Computed values

the first transition state in the aqueous cleavage of the Si-C bond of Si(OH)2F-CH2SiH3 (a cluster model of SiC or SiCO) by water (helped by NH3) (3 further explicit waters, etchant at 1 mol/L, associative path; at this point: Si-O forms and H transfer) was studied in ωB97M-V/SMD//B3LYP-D4, where its Wiberg index of the scissile Si–C bond to the leaving group equals 0.76, its partial charge on the central Si from IAO population analysis equals 1.83 e, its IAO partial charge of the leaving carbon atom equals -1.12 e and its forming-bond Si–O Wiberg index equals 0.29.
Within ωB97M-V/SMD//B3LYP-D4, the first transition state in the aqueous oxidation of the Si-C bond of Si(OSiH3)2(OH)-CH3 (a cluster model of a low-k organosilicate) by HO2⁻ (3 further explicit waters, etchant at 1 mol/L, multistep oxidation; at this point: Si-O forms) is found to have a Wiberg index of the scissile Si–C bond to the leaving group of 0.80, a partial charge on the central Si from IAO population analysis of 1.80 e, an IAO partial charge of the leaving carbon atom of -0.92 e and a forming-bond Si–O Wiberg index of 0.16.
the intermediate in the aqueous cleavage of the Si-C bond of SiF3-CH2Si(OH)3 (a cluster model of SiC or SiCO) by acid hydrolysis with H3O⁺ (3 further explicit waters, etchant at 1 mol/L, associative path; at this point: adduct) was studied in ωB97M-V/SMD//B3LYP-D4, where its Wiberg index of the scissile Si–C bond to the leaving group equals 0.74, its partial charge on the central Si from IAO population analysis equals 1.93 e, its IAO partial charge of the leaving carbon atom equals -1.19 e and its Wiberg bond index of the newly formed Si–O bond equals 0.66.
Within ωB97M-V/SMD//B3LYP-D4, the intermediate in the aqueous oxidation of the Si-C bond of Si(OH)F2-CH3 (a cluster model of a low-k organosilicate) by H2SO5 (3 further explicit waters, etchant at 1 mol/L, its parts already together, multistep oxidation; at this point: adduct) is found to have a Wiberg index of the scissile Si–C bond to the leaving group of 0.79, a partial charge on the central Si from IAO population analysis of 1.90 e and an IAO partial charge of the leaving carbon atom of -0.93 e.